Relaxed structures from a DFT study of interstitial Ni at the Ga core of the 90° Shockley partial in GaP (F-43m)

They can include metastable forms and reference structures, such as a clean host or a free molecule. Learned potentials proposed many of the starting structures, and made any amorphous part.

The defect in the dipole's cell (Ga288NiP288, charge +1, net moment 1 μB), relaxed in r2SCAN:
577
Lattice="18.8726 -18.9398 0.0166 21.1277 18.9398 -0.0294 0 0 15.4207" pbc="T T T"
P 19.629 -16.174 0.024
Ga 21.826 -15.36 0.031
P 15.072 -13.02 0.015
P 21.739 -13.002 0.016
Ga 17.304 -12.226 0.016
Ga 23.933 -12.177 0.008
P 10.566 -9.85 0.026
P 17.282 -9.861 0.006
Ga 19.511 -9.071 0.004
Ga 28.381 -5.963 0.014
Ga 8.378 -5.724 0.036
P 34.834 -3.653 -0.008
P 28.444 -3.595 0.009
P 8.314 -3.249 0.046
Ga 3.658 -2.738 0.032
Ga 1.036 0.403 0.032
P 34.074 2.713 0.007
P 7.278 2.869 0.029
Ga 36.302 3.559 -0.005
P 16.036 5.894 -0.013
P 22.692 5.94 -0.009
P 29.431 5.874 0.034
Ga 18.252 6.692 -0.014
Ga 24.936 6.735 0
Ga 31.677 6.693 0.004
P 18.286 9.051 -0.005
P 24.988 9.112 0
Ga 13.879 9.804 0.018
Ga 20.5 9.859 -0.009
Ga 27.231 9.935 0.014
P 20.469 12.222 -0.009
P 27.249 12.336 0.005
Ga 16.052 12.938 -0.009
Ga 22.685 13.024 -0.007
P 22.571 15.385 -0.011
Ga 18.124 16.146 -0.017
P 3.284 -0.386 0.1
Ga 29.413 3.483 0.087
P 13.855 12.151 0.063
Ga 30.663 -2.896 0.222
Ni 9.209 -1.156 0.317
Ga 7.555 0.555 0.256
P 31.262 -0.602 0.75
P 33.327 -0.603 1.645
Ga 10.24 0.523 1.619
Ga 23.411 0.413 1.844
P 16.315 -16.175 1.944
P 18.425 -13.014 1.943
P 25.02 -12.945 1.936
Ga 13.916 -12.263 1.945
Ga 20.639 -12.219 1.944
P 13.92 -9.88 1.938
P 20.615 -9.86 1.931
P 27.216 -9.848 1.913
Ga 16.164 -9.081 1.936
Ga 22.827 -9.063 1.931
Ga 29.441 -9.142 1.921
P 29.436 -6.808 1.928
P 16.215 -6.708 1.931
P 22.864 -6.707 1.921
Ga 11.763 -5.892 1.905
Ga 18.459 -5.919 1.924
Ga 25.08 -5.933 1.919
P 18.591 -3.554 1.92
P 25.176 -3.571 1.911
P 11.888 -3.529 1.885
Ga 33.754 -2.926 1.931
Ga 14.175 -2.753 1.906
Ga 27.388 -2.82 1.929
Ga 20.835 -2.749 1.909
P 27.71 -0.459 1.86
P 14.474 -0.4 1.872
P 21.147 -0.394 1.887
Ga 16.734 0.389 1.884
Ga 37.745 0.407 1.904
P 17.004 2.743 1.899
P 10.435 2.843 1.854
P 23.695 2.767 1.899
Ga 32.834 3.435 1.935
Ga 19.234 3.549 1.902
Ga 25.976 3.534 1.911
Ga 12.661 3.569 1.887
Ga 6.194 3.66 1.948
P 32.792 5.84 1.923
P 12.73 5.919 1.903
P 19.348 5.909 1.913
P 26.056 5.91 1.921
Ga 14.948 6.675 1.915
Ga 21.573 6.718 1.916
Ga 8.352 6.757 1.879
P 14.973 9.025 1.938
P 21.617 9.082 1.919
P 28.342 9.088 1.94
Ga 17.178 9.824 1.923
Ga 23.846 9.886 1.923
P 17.147 12.182 1.927
P 23.829 12.252 1.921
Ga 19.345 12.993 1.919
Ga 26.059 13.075 1.929
P 19.232 15.354 1.91
Ga 21.423 16.167 1.914
P 21.097 18.529 1.925
Ga 18.53 -15.37 1.953
Ga 9.445 -9.011 1.952
P 9.478 -6.602 1.956
Ga 31.632 -6.062 2.033
P 4.832 -3.501 1.965
Ga 7.055 -2.614 2.017
Ga 4.352 0.436 2.044
P 4.037 2.788 1.95
Ga 28.311 6.69 1.963
P 30.487 2.659 2.065
P 31.591 -3.723 2.169
P 6.618 -0.279 2.231
Ga 29.861 0.368 2.374
P 11.214 -0.365 3.599
Ga 26.603 0.39 3.738
Ga 34.295 0.384 3.721
Ga 26.115 -9.104 3.847
P 26.123 -6.765 3.847
P 19.56 -6.716 3.847
Ga 21.783 -5.915 3.847
P 28.337 -3.768 3.843
P 21.906 -3.554 3.836
Ga 24.129 -2.762 3.834
Ga 10.723 -2.674 3.78
Ga 17.498 -2.749 3.848
P 17.771 -0.394 3.844
P 24.396 -0.404 3.805
P 36.59 -0.42 3.772
Ga 13.445 0.398 3.825
Ga 20.048 0.405 3.822
P 34.044 2.734 3.842
P 13.715 2.752 3.806
P 20.33 2.759 3.825
Ga 15.933 3.536 3.828
Ga 36.294 3.545 3.834
Ga 22.578 3.561 3.826
Ga 9.419 3.699 3.817
P 16.031 5.893 3.843
P 22.689 5.927 3.838
P 9.446 6.022 3.807
Ga 11.665 6.726 3.832
Ga 18.247 6.687 3.84
Ga 24.932 6.72 3.845
P 18.283 9.045 3.847
P 11.667 9.063 3.843
P 24.977 9.096 3.848
Ga 20.494 9.852 3.847
P 20.461 12.213 3.846
Ga 22.675 13.012 3.846
P 22.549 15.371 3.844
Ga 18.123 16.164 3.83
P 19.631 -16.174 3.883
Ga 21.829 -15.364 3.899
P 15.068 -13.032 3.868
P 21.734 -13.011 3.877
Ga 17.302 -12.236 3.869
Ga 23.932 -12.208 3.88
P 10.562 -9.859 3.875
P 17.285 -9.872 3.859
P 23.906 -9.861 3.861
Ga 12.809 -9.056 3.867
Ga 19.513 -9.078 3.858
P 12.848 -6.673 3.861
Ga 28.344 -6.089 3.855
Ga 15.108 -5.894 3.858
Ga 8.338 -5.765 3.889
P 34.841 -3.628 3.876
P 15.223 -3.521 3.871
P 8.344 -3.351 3.895
Ga 3.627 -2.756 3.884
P 3.249 -0.404 3.927
Ga 1.032 0.405 3.877
P 27.071 2.722 3.864
P 7.237 2.916 3.886
P 29.424 5.867 3.917
Ga 31.676 6.681 3.857
Ga 13.885 9.791 3.873
Ga 27.218 9.911 3.862
P 13.872 12.128 3.918
P 27.223 12.301 3.854
Ga 16.051 12.952 3.86
Ga 29.397 3.475 3.982
Ga 30.452 -2.923 4.098
Ga 7.655 0.614 4.192
P 29.882 -0.613 4.64
Ga 9.882 0.581 5.252
P 27.806 -0.602 5.504
P 33.421 -0.469 5.697
P 21.139 -0.395 5.744
Ga 23.375 0.422 5.742
Ga 37.714 0.395 5.719
P 10.494 2.829 5.691
Ga 12.699 3.577 5.745
P 16.293 -16.185 5.796
Ga 18.516 -15.384 5.808
P 18.417 -13.025 5.8
P 25.026 -12.965 5.817
Ga 13.949 -12.23 5.798
Ga 20.633 -12.229 5.804
P 13.938 -9.86 5.787
P 20.61 -9.869 5.789
P 27.217 -9.849 5.777
Ga 16.177 -9.073 5.784
Ga 22.821 -9.072 5.788
Ga 29.438 -9.127 5.791
Ga 9.441 -9.03 5.804
P 29.436 -6.787 5.801
P 16.228 -6.708 5.772
P 22.855 -6.718 5.777
P 9.454 -6.633 5.807
Ga 25.07 -5.957 5.775
Ga 18.468 -5.918 5.772
Ga 11.715 -5.834 5.783
P 18.604 -3.557 5.76
P 25.144 -3.605 5.769
P 4.799 -3.549 5.801
P 11.764 -3.441 5.773
Ga 27.352 -2.912 5.753
Ga 33.736 -2.836 5.789
Ga 7.014 -2.692 5.818
Ga 14.087 -2.691 5.796
Ga 20.843 -2.75 5.762
Ga 16.66 0.397 5.785
P 17.011 2.749 5.755
P 4.042 2.774 5.812
P 23.672 2.773 5.762
Ga 19.241 3.545 5.754
Ga 32.914 3.542 5.807
Ga 6.212 3.63 5.836
Ga 25.94 3.556 5.765
P 12.743 5.928 5.751
P 19.35 5.908 5.766
P 26.04 5.922 5.78
P 32.839 5.911 5.784
Ga 14.957 6.687 5.777
Ga 21.574 6.708 5.766
Ga 28.294 6.705 5.819
Ga 8.356 6.751 5.753
P 14.979 9.035 5.799
P 21.611 9.071 5.773
P 28.33 9.087 5.796
Ga 17.186 9.823 5.776
Ga 23.838 9.864 5.776
P 17.158 12.175 5.778
P 23.806 12.228 5.774
Ga 19.349 13.003 5.772
Ga 26.032 13.032 5.778
P 19.232 15.366 5.763
Ga 21.426 16.174 5.772
P 21.099 18.536 5.77
Ga 31.642 -6.051 5.858
P 31.608 -3.708 5.946
P 6.447 -0.382 5.945
P 14.356 -0.335 5.864
Ga 4.262 0.407 5.869
P 30.679 2.704 5.926
Ga 31.283 0.408 6.232
P 9.759 -0.39 7.417
Ga 10.409 -2.681 7.618
P 24.547 -0.4 7.608
Ga 26.853 0.394 7.571
Ga 34.53 0.371 7.582
Ga 9.479 3.639 7.639
P 19.631 -16.178 7.74
P 15.074 -13.028 7.726
P 21.742 -13.012 7.733
Ga 17.305 -12.231 7.727
Ga 23.937 -12.185 7.734
P 10.561 -9.855 7.735
P 17.287 -9.868 7.713
P 23.921 -9.835 7.718
Ga 12.808 -9.062 7.71
Ga 19.514 -9.073 7.714
Ga 26.136 -9.063 7.703
P 12.855 -6.683 7.684
P 19.563 -6.71 7.701
P 26.164 -6.71 7.706
Ga 28.382 -5.965 7.723
Ga 8.268 -5.876 7.738
Ga 15.114 -5.911 7.693
Ga 21.786 -5.91 7.702
P 34.835 -3.651 7.704
P 28.444 -3.596 7.719
P 8.18 -3.516 7.745
P 15.244 -3.55 7.671
P 21.917 -3.545 7.689
Ga 17.512 -2.759 7.682
Ga 3.657 -2.748 7.745
Ga 24.142 -2.748 7.689
P 17.835 -0.409 7.656
P 36.733 -0.426 7.679
Ga 20.066 0.407 7.661
P 27.106 2.741 7.669
P 34.071 2.713 7.719
P 7.324 2.779 7.726
P 20.331 2.762 7.685
P 13.811 2.884 7.68
Ga 16.002 3.607 7.686
Ga 22.572 3.567 7.689
Ga 36.301 3.553 7.708
P 16.073 5.947 7.701
P 22.68 5.927 7.699
P 29.428 5.871 7.744
P 9.454 5.977 7.664
Ga 11.668 6.712 7.68
Ga 18.279 6.722 7.697
Ga 24.921 6.71 7.709
Ga 31.675 6.69 7.714
P 11.67 9.048 7.692
P 18.299 9.073 7.706
P 24.957 9.076 7.709
Ga 13.88 9.808 7.728
Ga 20.508 9.869 7.702
Ga 27.193 9.87 7.724
P 20.469 12.229 7.702
P 27.168 12.239 7.713
Ga 16.054 12.94 7.701
Ga 22.684 13.023 7.704
P 22.569 15.383 7.7
Ga 18.125 16.146 7.696
Ga 21.832 -15.373 7.75
P 3.292 -0.396 7.832
Ga 1.042 0.399 7.757
Ga 7.57 0.396 7.84
Ga 29.411 3.481 7.797
P 13.856 12.154 7.773
Ga 30.664 -2.897 7.932
Ga 13.382 0.583 7.876
P 31.259 -0.602 8.461
Ga 11.173 0.594 8.972
P 33.323 -0.604 9.358
P 11.793 -3.438 9.485
Ga 23.422 0.414 9.545
P 10.553 2.832 9.534
P 25.039 -12.987 9.643
Ga 13.915 -12.269 9.65
P 13.922 -9.888 9.633
P 20.616 -9.861 9.641
P 27.217 -9.854 9.623
Ga 16.166 -9.087 9.637
Ga 22.827 -9.06 9.642
Ga 29.44 -9.141 9.631
P 29.436 -6.807 9.639
P 16.222 -6.718 9.62
P 22.864 -6.703 9.632
Ga 18.464 -5.922 9.624
Ga 25.08 -5.929 9.63
Ga 11.725 -5.828 9.578
P 18.606 -3.558 9.607
P 25.175 -3.567 9.622
Ga 33.752 -2.926 9.643
Ga 27.388 -2.82 9.64
Ga 14.147 -2.709 9.576
Ga 20.845 -2.746 9.61
P 27.704 -0.457 9.569
P 14.658 -0.392 9.596
P 21.164 -0.392 9.577
Ga 16.852 0.395 9.61
Ga 37.753 0.407 9.622
P 17.043 2.758 9.612
P 23.696 2.767 9.608
Ga 32.83 3.436 9.647
Ga 25.975 3.532 9.622
Ga 6.239 3.601 9.635
Ga 19.257 3.559 9.618
Ga 12.716 3.67 9.588
P 32.789 5.84 9.635
P 19.362 5.919 9.624
P 26.053 5.906 9.632
P 12.764 5.995 9.622
Ga 8.359 6.75 9.585
Ga 14.98 6.715 9.63
Ga 21.581 6.721 9.629
P 21.618 9.084 9.632
Ga 17.193 9.843 9.636
Ga 23.844 9.881 9.637
P 17.156 12.197 9.64
P 23.82 12.247 9.636
Ga 19.354 13.002 9.633
Ga 26.049 13.055 9.645
P 19.239 15.361 9.624
Ga 21.432 16.17 9.629
P 21.108 18.53 9.649
P 16.317 -16.176 9.656
Ga 18.532 -15.373 9.665
P 18.425 -13.016 9.654
Ga 20.64 -12.221 9.654
Ga 9.444 -9.022 9.669
P 9.461 -6.624 9.658
Ga 31.633 -6.061 9.744
P 4.834 -3.519 9.677
Ga 7.068 -2.676 9.716
Ga 4.454 0.414 9.741
P 4.067 2.767 9.658
Ga 28.309 6.683 9.677
P 14.989 9.057 9.651
P 28.338 9.076 9.653
P 30.483 2.66 9.777
P 31.59 -3.722 9.88
P 6.75 -0.324 9.904
Ga 29.856 0.369 10.084
P 11.35 -0.342 11.178
Ga 34.294 0.385 11.431
P 12.855 -6.68 11.507
Ga 15.118 -5.911 11.541
P 15.254 -3.546 11.506
P 21.904 -3.549 11.544
Ga 17.526 -2.756 11.53
Ga 24.127 -2.758 11.545
Ga 10.773 -2.633 11.453
P 17.886 -0.407 11.547
P 24.392 -0.4 11.517
P 36.589 -0.419 11.483
Ga 13.565 0.38 11.495
Ga 20.122 0.407 11.535
Ga 26.6 0.391 11.45
P 13.742 2.759 11.502
P 20.349 2.766 11.543
Ga 15.95 3.543 11.532
Ga 36.294 3.546 11.544
Ga 22.59 3.568 11.542
Ga 9.471 3.672 11.471
P 9.462 6.005 11.502
Ga 11.669 6.745 11.545
Ga 18.125 16.166 11.542
P 19.642 -16.175 11.591
Ga 21.843 -15.37 11.595
P 15.067 -13.032 11.576
P 21.74 -13.015 11.581
Ga 17.3 -12.235 11.576
Ga 23.94 -12.216 11.571
P 10.563 -9.857 11.592
P 17.284 -9.871 11.566
P 23.908 -9.866 11.565
Ga 12.811 -9.06 11.55
Ga 19.511 -9.076 11.565
Ga 26.116 -9.104 11.553
P 26.122 -6.765 11.558
P 19.559 -6.713 11.554
Ga 28.343 -6.089 11.566
Ga 21.781 -5.911 11.555
Ga 8.354 -5.751 11.592
P 28.335 -3.767 11.555
P 34.842 -3.625 11.588
P 8.379 -3.335 11.611
Ga 3.65 -2.751 11.598
P 3.32 -0.393 11.63
Ga 1.081 0.407 11.583
P 27.07 2.723 11.577
P 34.043 2.735 11.552
P 7.294 2.868 11.585
P 16.047 5.902 11.554
P 22.697 5.933 11.552
P 29.423 5.868 11.632
Ga 18.259 6.695 11.551
Ga 24.938 6.727 11.558
Ga 31.676 6.683 11.572
P 11.667 9.078 11.558
P 18.291 9.053 11.559
P 24.984 9.102 11.561
Ga 13.888 9.798 11.587
Ga 20.502 9.86 11.561
Ga 27.225 9.919 11.573
P 13.873 12.134 11.631
P 20.47 12.221 11.561
P 27.236 12.31 11.568
Ga 16.053 12.957 11.573
Ga 22.685 13.02 11.564
P 22.566 15.379 11.558
Ga 29.396 3.476 11.696
Ga 30.45 -2.923 11.809
Ga 7.77 0.571 11.928
P 29.879 -0.613 12.352
Ga 10.076 0.582 12.9
P 27.803 -0.602 13.216
Ga 11.765 -5.897 13.45
P 11.902 -3.536 13.361
Ga 14.191 -2.754 13.446
P 33.418 -0.469 13.406
Ga 37.722 0.398 13.421
P 10.495 2.86 13.393
Ga 12.695 3.584 13.418
Ga 8.362 6.746 13.442
P 16.295 -16.181 13.504
Ga 18.519 -15.38 13.513
P 18.416 -13.021 13.508
P 25.03 -12.963 13.511
Ga 13.949 -12.225 13.504
Ga 20.633 -12.226 13.506
P 13.936 -9.855 13.486
P 20.607 -9.866 13.497
P 27.22 -9.853 13.481
Ga 16.177 -9.072 13.492
Ga 22.819 -9.071 13.49
Ga 29.438 -9.123 13.506
Ga 9.446 -9.009 13.523
P 29.435 -6.785 13.515
P 16.226 -6.708 13.475
P 22.851 -6.716 13.485
P 9.48 -6.598 13.517
Ga 25.067 -5.956 13.485
Ga 18.467 -5.919 13.481
P 18.603 -3.557 13.467
P 25.14 -3.603 13.481
P 4.833 -3.516 13.519
Ga 27.349 -2.912 13.465
Ga 33.734 -2.835 13.499
Ga 20.844 -2.748 13.475
Ga 7.053 -2.635 13.531
P 14.538 -0.406 13.462
P 21.156 -0.394 13.479
Ga 16.786 0.393 13.461
Ga 23.387 0.425 13.466
P 17.018 2.748 13.466
P 4.049 2.784 13.516
P 23.679 2.778 13.479
Ga 32.915 3.543 13.518
Ga 6.218 3.635 13.501
Ga 19.247 3.552 13.47
Ga 25.944 3.563 13.48
P 12.749 5.932 13.459
P 19.356 5.912 13.479
P 26.046 5.931 13.493
P 32.841 5.911 13.495
Ga 14.96 6.688 13.481
Ga 21.581 6.716 13.481
Ga 28.298 6.717 13.534
P 14.981 9.035 13.51
P 21.621 9.08 13.486
P 28.339 9.105 13.509
Ga 17.187 9.823 13.487
Ga 23.85 9.881 13.49
P 17.16 12.176 13.489
P 23.83 12.246 13.49
Ga 19.351 13.004 13.484
Ga 26.061 13.064 13.494
P 19.236 15.368 13.473
Ga 21.431 16.177 13.481
P 21.111 18.54 13.463
Ga 31.641 -6.049 13.57
Ga 4.319 0.426 13.589
P 30.68 2.704 13.637
P 31.607 -3.707 13.657
P 6.542 -0.317 13.714
Ga 31.281 0.408 13.942
P 11.156 -0.335 14.945
Ga 10.963 -2.702 15.309
P 24.549 -0.401 15.331
Ga 13.433 0.436 15.349
Ga 26.854 0.395 15.286
Ga 34.531 0.371 15.286
Ga 9.45 3.67 15.33
P 23.92 -9.83 15.42
Ga 12.818 -9.071 15.421
Ga 26.136 -9.065 15.408
P 12.869 -6.699 15.395
P 19.556 -6.707 15.415
P 26.163 -6.712 15.414
Ga 15.127 -5.922 15.408
Ga 21.783 -5.911 15.414
P 15.261 -3.56 15.393
P 21.91 -3.546 15.406
Ga 17.524 -2.765 15.399
Ga 24.137 -2.749 15.403
P 17.829 -0.412 15.396
P 36.735 -0.426 15.379
Ga 20.065 0.408 15.393
P 27.109 2.742 15.381
P 13.709 2.778 15.37
P 20.332 2.764 15.4
Ga 15.939 3.538 15.392
Ga 22.577 3.576 15.403
P 9.45 5.997 15.37
Ga 11.67 6.706 15.388
P 11.671 9.042 15.405
